Computed values

Task: estimate the SCAN+rVV10 result for HfGeN$_2$O (I4mm, tetragonal).
Answer: energy of formation -1.4 eV/atom

Q: What does DFT-PBEsol give for NaTlS2 (P-6m2) (on the lattice of NaTlSe2)?
A: The theoretical band gap is 0.2 eV.

Q: What does PET-MAD-S 1.6 (machine-learned potential) give for NaNbS2 (P-6m2)?
A: The mean lattice thermal conductivity at 300 K is 15.87 W/(m K), the lattice thermal conductivity across the c axis at 300 K is 20.79 W/(m K), the lattice thermal conductivity along the c axis at 300 K is 6.020 W/(m K) and the mean lattice thermal conductivity at 300 K with a single isotope of each element is 15.93 W/(m K).

Task: estimate the r2SCAN+D3(BJ)-ATM result for intermetallic Ti$_4$TaWAl$_6$ (C2/m, monoclinic).
Answer: volume 16 Å³/atom

Q: What does DFT-PBEsol give for the magnesium cadmium selenide Mg$_3$CdSe$_4$ (R$\bar{3}$m, rhombohedral)?
A: The volume is 21 Å³/atom.

Q: What does DFT-r2SCAN give for the potassium silver hafnium fluoride KAgHfF$_6$ (P312, trigonal)?
A: The volume is 18 Å³/atom.

Q: What does DFT-HSE06 give for CsNaMg2Sb2 (P-3m1)?
A: The theoretical band gap is 1.5 eV.

Q: What does EAM (force field) give for intermetallic CoPd$_7$ (I4/mmm, tetragonal)?
A: The bulk modulus is 200 GPa.

Q: What does DFT-r2SCAN give for the lithium yttrium sulfide LiYS$_2$ (R3m, rhombohedral)?
A: The density is 3.105 g/cm³, the mean distance to the nearest neighbour is 2.693 Å, the lattice constant a is 3.877 Å, the lattice constant c is 19.71 Å and the mean distance from the Li site to its 6 nearest neighbours is 2.833 Å.

Q: What does DFT-PBEsol give for the niobium nickel germanide NbNiGe (P4/nmm, tetragonal)?
A: The resistivity times mean free path, ρλ (in the basal plane) is 17.00 10⁻¹⁶ Ω m², the resistivity times mean free path, ρλ (along c) is 7.363 10⁻¹⁶ Ω m², the Poisson's ratio (Hill average) is 0.320, the longitudinal speed of sound in a polycrystal is 5.983 km/s, the transverse speed of sound in a polycrystal is 3.081 km/s and the elastic Debye temperature is 425.8 K.

Q: What does HISS give for Sc$_2$CF$_2$ (P$\bar{3}$m1, trigonal)?
A: The theoretical band gap is 2.2 eV.

Task: estimate the SevenNet-l3i5 (machine-learned potential) result for LiInSeS (I212121).
Answer: shear modulus (Hill average) 15.43 GPa, Young's modulus (Hill average) 39.89 GPa, Poisson's ratio (Hill average) 0.293, longitudinal speed of sound in a polycrystal 3.708 km/s, transverse speed of sound in a polycrystal 2.007 km/s and elastic Debye temperature 227.4 K